DFT results

PBEsol run on Ge3Si3N8 (space group R3, rhombohedral), +3% uniaxial strain along [0001], other dimensions held (remark: doubtful) finished: harmonic mean of the directional hole effective masses = 1.331 m_0
r²SCAN+rVV10 run on SnGeSe2 (space group Pm, monoclinic), +0.75% uniaxial strain along [010] finished: harmonic mean of the directional hole effective masses = 0.328 m_0, E_strain = 0.208 meV per atom, σ_uniaxial (tensile > 0) = 0.375 GPa
LDA run on MgIn2ZrN4 (space group Pmm2) finished: harmonic mean of the directional hole effective masses = 0.705 m_0
PBEsol run on Cs2FeSe2 (space group Ibam, orthorhombic) (remark: doubtful) finished: harmonic mean of the directional hole effective masses = 1.393 m_0
GLLB-SC run on MgHgZnS3 (space group Imm2, orthorhombic) finished: harmonic mean of the directional hole effective masses = 0.526 m_0
r²SCAN+D3(BJ) run on C4H8N10O8 (space group P-1, triclinic) (remark: doubtful) finished: harmonic mean of the directional hole effective masses = 6.764 m_0
WC run on BaTiS4 (space group C2/c, monoclinic), +2% biaxial strain in the (100) plane, other dimensions held (remark: doubtful) finished: harmonic mean of the directional hole effective masses = 1.181 m_0
r²SCAN+D3(BJ) run on Ga2Se3S2 (space group Cm, monoclinic) (remark: doubtful) finished: harmonic mean of the directional hole effective masses = 0.752 m_0
r2SCAN run on YTaN2O (space group C2/m, monoclinic) finished: harmonic mean of the directional hole effective masses = 0.377 m_0
r2SCAN run on SnMgSSe, two-dimensional (2D) nanosheet, +2.25% biaxial strain in its plane finished: harmonic mean of the directional hole effective masses = 1.393 m_0, E_strain = 10.80 meV per atom, average in-plane stress σ2D (+ tensile, − compressive) = 2.108 N/m
MGGAC run on Cd2Hg3S2Te3 (space group Cm) finished: harmonic mean of the directional hole effective masses = 0.432 m_0
LAK run on AlBN2 (space group P3m1, trigonal) finished: harmonic mean of the directional hole effective masses = 0.770 m_0
AM05 run on wurtzite ZnTe (space group P63mc, hexagonal), +2% uniaxial strain along [11-20], other dimensions held finished: harmonic mean of the directional hole effective masses = 0.231 m_0, E_strain = 2.707 meV per atom, σ_uniaxial (tensile > 0) = 1.555 GPa; vs experiment: unstrained ZnTe (F-43m): hole mass 0.68 m_e
r2SCAN run on Sr2Pd2TeSeO12 (space group C2) finished: harmonic mean of the directional hole effective masses = 3.385 m_0
PBEsol run on GaAl4P4As (space group R3m), +1.2% shear strain between [0001] and [11-20] finished: harmonic mean of the directional hole effective masses = 0.329 m_0, median energy of optical excitations = 4.490 eV, E_strain = 0.374 meV per atom, stress in shear = 0.478 GPa
LDA run on Pb3STe2 (space group P3m1, trigonal) (remark: doubtful) finished: harmonic mean of the directional hole effective masses = 0.252 m_0
MS-PBEl run on ScAgS2 (space group P3m1, trigonal) (remark: doubtful) finished: harmonic mean of the directional hole effective masses = 0.758 m_0
PBEsol+D3(BJ) run on SiBr4 (space group I-43m, cubic), at 1 GPa finished: harmonic mean of the directional hole effective masses = 1.345 m_0
r2SCAN run on ZrTiPd2Si2 (space group R3m, rhombohedral), +1.6% biaxial strain in the (11-20) plane finished: harmonic mean of the directional hole effective masses = 0.679 m_0, median energy of optical excitations = 2.782 eV, E_strain = 7.058 meV per atom, ⟨σ∥⟩ (tension positive) = 3.982 GPa
GLLB-SC run on Ba2TiSnO6 (space group P4/mmm, tetragonal) (remark: doubtful) finished: harmonic mean of the directional hole effective masses = 1.371 m_0
r2SCAN run on Na2SeO4 (space group Cmcm), +1.5% uniaxial strain along [010] finished: harmonic mean of the directional hole effective masses = 3.236 m_0, E_strain = 0.868 meV per atom, σ_uniaxial (tensile > 0) = 1.028 GPa
HISS run on Gd6UO12 (space group R-3, rhombohedral) (remark: doubtful) finished: harmonic mean of the directional hole effective masses = 1.943 m_0
vdW-DF3-opt1 run on BeHg3S4 (space group P-43m, cubic) (remark: doubtful: the gap is so narrow that the bands may be inverted) finished: harmonic mean of the directional hole effective masses = 0.885 m_0
r²SCAN+D3(BJ) run on C3H9ClSi (space group P21/m), at 1 GPa (remark: doubtful) finished: harmonic mean of the directional hole effective masses = 1.724 m_0
r²SCAN+D4 run on C5H4O3 (space group P21/c, monoclinic), at 4 GPa finished: harmonic mean of the directional hole effective masses = 3.622 m_0
rev-vdW-DF2 run on SOI2 (space group P21/m, monoclinic) (remark: doubtful) finished: harmonic mean of the directional hole effective masses = 1.502 m_0
r²SCAN+D3(BJ) run on C6H2Br2N2O (space group P212121, orthorhombic), at 3 GPa (remark: doubtful) finished: harmonic mean of the directional hole effective masses = 8.753 m_0
PBEsol+D3 run on Ga2AlSb3 (space group Cm, monoclinic) (remark: doubtful: the gap is so narrow that the bands may be inverted) finished: harmonic mean of the directional hole effective masses = 0.051 m_0
r2SCAN run on Zn2PbS3 (space group P-3m1, trigonal) finished: harmonic mean of the directional hole effective masses = 0.410 m_0
PBEsol run on K2CeAg2S4 (space group C2/m, monoclinic), -3% uniaxial strain along [001] (remark: doubtful) finished: harmonic mean of the directional hole effective masses = 1.025 m_0
PBEsol run on Tl2SeCl4Br2 (space group I4/mmm, tetragonal), -3% biaxial strain in the (001) plane finished: harmonic mean of the directional hole effective masses = 0.927 m_0, E_strain = 5.898 meV per atom, ⟨σ∥⟩ (tension positive) = -1.216 GPa
r2SCAN run on LaCdPS (space group R-3m), +3.6% shear strain between [0001] and [1-100] finished: harmonic mean of the directional hole effective masses = 0.810 m_0, E_strain = 3.188 meV per atom, stress in shear = 1.137 GPa